We ran r²SCAN+rVV10//rev-vdW-DF2 on the reaction H2O* → OH* + H* on Ru(0001) precovered with 7.9 O per nm² (1.02 nm² cell) (remark: the same calculation in rev-vdW-DF2 missed its lab check on clean surfaces' barriers) and found that its intrinsic activation energy of the surface step, from the adsorbed reactant is 1.25 eV, its transition-state energy relative to the separately adsorbed products is 0.74 eV, its TS energy vs. gas-phase reactant is 0.30 eV and its TS energy shift, covered minus clean surface, gas-referenced is 0.18 eV.

We ran HISS on the (Si$_{\mathrm{Ga}}$–V$_{\mathrm{N}}$) defect complex in GaN (M$_{tot}$ = 1 μ_B at q = +1, M$_{tot}$ = 0 μ_B at q = 0) (remark: the pair isn't bound at some charges; this method missed its lab check) and found that its E(1+/0) - E$_{VBM}$ is 3.36 eV and its E$_{CBM}$ - E(1+/0) is 0.70 eV.

When the (C$_{\mathrm{Si}}$–Ge$_{\mathrm{Si}}$) defect complex in low quartz (SiO$_{2}$) (charge -1, spin 1/2, about C1 symmetry, nucleus: O with 1 Si at 1.60 Å and 1 Ge at 1.90 Å, 1.9 Å from the atom with the most spin) is calculated with DD-PBE0 on HSE06 geometries (remark: this charge is never the stable one; the sign means little, as η is near 1), the eQV_zz/h at the ¹⁷O nucleus is -4.14 MHz.

When the (Fe$_{\mathrm{i}}$–H$_{\mathrm{i}}$) defect complex in Si (charge +2, spin 3/2, about Cs symmetry, nucleus: Si with 4 Si at 2.36 to 2.41 Å and 1 Fe at 2.77 Å, 2.77 Å from the atom with the most spin, mean of 2 alike) is calculated with DD-PBE0 on HSE06 geometries, the spin-up minus spin-down electron count in the atom's Voronoi cell is 0.003 electrons.

When an In atom (bonded to 4 O and 1 H; to 5 O without the defect; 1.90 Å from the defect) at interstitial H (charge -1; as H on metal; nearest metals In at 1.8 Å, In at 1.9 Å, Ga at 3.1 Å, Ga at 3.2 Å and Zn at 3.4 Å) in amorphous InGaZnO$_{4}$ is calculated with r2SCAN (remark: not checked against measurements; a learned potential made the glass; usually not the lowest form at this charge; includes a lasting rearrangement of the glass; without the cell's charged background, about 0.2 eV higher per unit of positive charge; with the core hole its sign may differ), the initial-state chemical shift of the In 1s binding energy from its mean in the defect-free film is 0.14 eV and the initial-state ΔBE(In 1s) vs. the same atom without the defect is 0.25 eV.

When a Cl atom (in Cl3Si; bonded to Si, and to Ir of the surface) of reacted SiCl4 (split into Cl3Si (on Ir and O) and Cl (on Ir)) on p(2×2)-O/Ir(111) (0.25 ML, fcc hollow) (adsorption density 0.98 nm⁻²) is calculated with RPBE ΔSCF on r²SCAN+rVV10 geometries (remark: its lab check passed, but had no case like this; other products may be lower), the Cl 2p3/2 core-electron binding energy (CEBE) from E$_{F}$ on a scale anchored to one measured line is 199.39 eV.

We ran optB88-vdW//r²SCAN+rVV10 on MoO2Cl2 adsorbed on a full inhibitor layer of ethanol (bound by EtOH → C2H5O* + ½ H2; 6.7 per nm²), less one molecule per cell, on bare TiN(100) (1.78 nm² cell) (remark: not checked against measurements) and found that its non-dissociative adsorption energy (negative if bound) is -3.64 eV.

When CH$_{3}$CN(a) → CH$_{3}$C(a) + N(a) on NiAl(110)-Al/Ni is calculated with RPBE//rev-vdW-DF2 (remark: not checked against measurements), the reaction energy for separately adsorbed reactants and products is 0.32 eV.

When a vanadium substitutional on silicon in 4H-SiC (k configuration on the Si sublattice, M(q = +1) = 0 μ_B, M(q = 0) = 1 μ_B) is calculated with DD-r²SCAN (remark: such barriers missed their lab check, and real ones can be far lower), the classical barrier for hole capture at charge state 0 (configuration-coordinate diagram) is 0.54 eV and the Marcus barrier height for hole trapping at the defect with charge 0 is 0.49 eV.

When the reaction C5HF6O2* + H2O → Hhfac + OH* at a full inhibitor layer of hexafluoroacetylacetone (enol) (bound by Hhfac + NH2* → C5HO2F6* + NH3; 1.7 per nm²) on amorphous Si$_{3}$N$_{4}$ with surface densities of 4.3 NH$_{2}$ and 4.3 NH per nm² (supercell area 1.16 nm², p$_{gas}$ = 10 Pa) is calculated with transition-state theory on HSE06-D3(BJ)//r²SCAN+rVV10 (remark: r2SCAN+rVV10 missed its lab check on layers' densities and losses; its edge-sharing tetrahedra may be unusually reactive; one patch of a glass that a learned potential made; the slab has a lower form), the Arrhenius activation energy at 250 °C, relative to the adsorbed state is 1.16 eV, the base-10 logarithm of the unimolecular rate constant from the adsorbed state in s⁻¹ at 250 °C is -0.7, the log10 of the reverse rate constant in s⁻¹ at 250 °C is -3.1, the Arrhenius activation energy for desorption of the gaseous product at 250 °C is 0.66 eV, the log10[k$_{des}$(product) (s⁻¹)] at 250 °C is 10.9 and the log10 of the reaction probability per surface collision at 250 °C is -14.1.

When the conversion of Ir(acac)(CO) to IrH(acac)(NH$_{2}$)(CO) by vapor-phase oxidative addition of NH$_{3}$ (acac: acetylacetonate) is calculated with PBE0-D3(BJ)//ωB97X-D3(BJ) (remark: the same calculation in ωB97M-V missed its lab check on transition metals' reaction enthalpies; a species has a lower, rearranged form), the ΔH$_{rxn}$ at 298 K is -131.0 kJ/mol.

We ran PBE0-D3(BJ) on gaseous Ta(iPr)F4 and found that its electric dipole moment is 2.32 D, its HOMO energy level is -8.33 eV, its theoretical E$_{gap}$ (HOMO-LUMO) is 6.26 eV, its E$_{ZPE}$ is 266.9 kJ/mol, its standard molar entropy at 298 K is 448 J/(mol K) and its harmonic frequency of the mode with the highest IR intensity is 646 cm-1.

When the reaction O-H* + HfCp(NMe2)3 → O-Hf(NMe2)3* + CpH (first ligand exchange) on hydroxylated HfO$_{2}$ (monoclinic) ($\bar{1}$11), 2.3 terminal + 2.3 bridging OH/nm^2 (in-plane supercell area 1.31 nm²) is calculated with r²SCAN+rVV10 (remark: this method missed its lab check on barriers; a higher saddle may lie on the way; a lower path may exist), the surface reaction barrier from the adsorbed reactant, E$_{act}$ is 0.70 eV, the saddle-point energy relative to the separated reactants is -0.56 eV, the ΔE‡_rev (adsorbed products) is 2.59 eV and the overall reaction barrier, maximum energy rise from any state to a subsequent state, including product desorption is 0.70 eV.

We ran ωB97X-D3(BJ) on the reactant-side complex on the gas-phase pathway from HfCl$_{4}$ + Si(NH$_{2}$)(OSiH$_{3}$)$_{3}$ to Hf(NHSi(OSiH$_{3}$)$_{3}$)Cl$_{3}$ + HCl (singlet; second reactant: a molecular model of an amino group on oxide; surface modeled: silicon oxynitride) and found that its H–Cl distance (bond formed in the reaction) is 2.79 Å and its bond order (Mayer) of the H–Cl bond formed on going from reactants to products is 0.00.

We ran transition-state theory with Eckart tunneling on ωB97M-V//ωB97X-D3(BJ) on the gas-phase reaction Hf(CH3O)(MeCp)2(CH3) + HOSiH2OSiH2OH → Hf(OSiH2OSiH2OH)(CH3O)(MeCp)(CH3) + MeCpH (second reactant: a molecular model of a pair of neighbouring silanols; surface modeled: silica; MeCpH: 1-methylcyclopentadiene) (remark: not checked against measurements; a proton relay through the neighboring OH wasn't searched, and can be far lower) and found that its log10 of the high-pressure-limit rate constant (cm³ molecule⁻¹ s⁻¹) at 100 °C is -21.3, its log10 of the high-pressure-limit rate constant (cm³ molecule⁻¹ s⁻¹) at 200 °C is -20.6, its log10 of the high-pressure-limit rate constant (cm³ molecule⁻¹ s⁻¹) at 300 °C is -20.0 and its log10 of the high-pressure-limit rate constant (cm³ molecule⁻¹ s⁻¹) at 400 °C is -19.6.

When a Ga atom (bonded to 4 O at 1.80 to 1.91 Å) in amorphous Ga-Zn oxide (Ga:Zn = 1:2) (defect-free, quenched sample 2) is calculated with r²SCAN with semicore states (remark: such values missed their lab check; a learned potential made the glass), the ⁷¹Ga NMR quadrupolar coupling parameter C_Q is -20.9 MHz.

When the reaction Ir(cod)* → Ir* + cod* on Al/Ir-terminated IrAl(110) (cod: 1,5-cyclooctadiene) is calculated with RPBE//rev-vdW-DF2 (remark: a much lower path may exist; DFT didn't follow the whole path), the intrinsic activation energy of the surface step, from the adsorbed reactant is 2.74 eV.

We ran HSE06 on Si on Zr's site in monoclinic ZrO2 in P21/c (in its lowest form at each charge) (remark: the supercell may bias an open shell's anisotropy; not checked against measurements) and found that its (+1/0) charge transition level above the VBM at -1.5% hydrostatic volume change is 0.726 eV, its (+1/0) charge transition level above the VBM at +1.5% hydrostatic volume change is 0.875 eV, its (+1/0) charge transition level above the VBM at +2% biaxial strain in the (001) plane is 0.658 eV, its (+1/0) charge transition level above the VBM at -1% strain under uniaxial stress along [100] is 0.748 eV and its (+1/0) charge transition level above the VBM at +1% strain under uniaxial stress along [100] is 0.869 eV.

When a Zn atom (neighbours O at 1.89, 2.00, 2.01 and 2.13 Å; nearest metal Zn at 2.99 Å; 3.56 Å from the defect) at interstitial H (charge +1; as a hydroxyl; nearest metals Ga at 2.3 Å, Zn at 2.5 Å, In at 2.5 Å, Ga at 2.6 Å and Zn at 2.9 Å) in In-Ga-Zn oxide (amorphous, 2:1:2 metal atomic ratio) is calculated with r2SCAN (remark: such values missed their lab check; a learned potential made the glass), the ⁶⁷Zn NMR quadrupolar coupling parameter C_Q is 26.8 MHz and the EFG tensor asymmetry is 0.36.

We ran scalar-relativistic r²SCAN on a free pair of neutral niobium and iodine atoms (putative electronic ground state) and found that its HOMO energy at 0.8 Å is -3.80 eV, its HOMO energy at 0.9 Å is -3.78 eV, its HOMO energy at 1 Å is -3.53 eV, its HOMO energy at 1.1 Å is -3.62 eV, its HOMO energy at 1.2 Å is -3.84 eV and its HOMO energy at 1.3 Å is -3.79 eV.

When a shorted thin-film capacitor of wurtzite-structured Zn$_{0.67}$Mg$_{0.33}$O(0001) with N-terminated NbN(111) as top and bottom electrodes (8 cation layers thick, ordered alloy with minority cations in zigzag chains, rock-salt NbN strained to match the film, abrupt interfaces, single domain) is calculated with LDA on r²SCAN+rVV10 geometries (remark: the same calculation in HSE06 missed its lab check; an electrode reconstructed; a band edge is near the Fermi level in r2SCAN+rVV10, so carriers may spill into the film), the E$_{C}$ − E$_{F}$ at the interface that the polarisation points away from is -0.15 eV, the electron SBH at the interface on the head side of the polarization vector is 0.01 eV, the hole Schottky barrier height with polarization pointing away from the interface is 1.82 eV and the hole injection barrier at the electrode to which the polarization points is 1.66 eV.

When the reaction Si-CH3 + NH3 → Si-NH2 + CH4 of one molecule with one Si-CH3 bond in p-OSG (SiCOH) with 2 CH3 per 3 Si (cell composition Si$_{27}$C$_{18}$O$_{45}$H$_{54}$) (at one 1.84 Å bond picked for a low transition state and for a low product, with the attacked Si bonded to 3 O and 1 C, and the leaving C to 3 H and 1 Si at angles of 111°, 111° and 111° to the bond) is calculated with rev-vdW-DF2 on r²SCAN+rVV10 geometries (remark: barely checked against measurements; the glass is a bond-switching model; probably about 0.2 eV too low, to judge by coupled cluster on molecules), the E$_{TS}$ (vs. free gas + empty glass) is 1.89 eV and the ΔE‡ relative to the molecule's lowest minimum beside the bond is 2.25 eV.

When a surface Si atom (bonded to 2 Co and 3 Si, and to F of the adsorbate; level with the adsorbate-free surface's top heavy atom) beside reacted F2 (split into 2 × F (on Si)) on clean CoSi$_{2}$(111) surface with Si–Co–Si trilayer termination (adsorption density 0.91 nm⁻²) is calculated with r²SCAN on r²SCAN+rVV10 geometries (remark: other products may be lower), the atoms-in-molecules (AIM) charge on Si in the ground state is 1.12 e and the Bader charge of Si with the core hole (hole charge included) is 0.34 e.

We ran r²SCAN+rVV10//rev-vdW-DF2 on SiI$_{3}$N(CH$_{3}$)$_{2}$* → SiI$_{2}$N(CH$_{3}$)$_{2}$* + I* on the Si-terminated tetragonal MoSi$_{2}$(112) surface (remark: the same calculation in rev-vdW-DF2 missed its lab check) and found that its intrinsic activation energy of the surface step, from the adsorbed reactant is 0.42 eV and its TS energy vs. gas-phase reactant is -0.79 eV.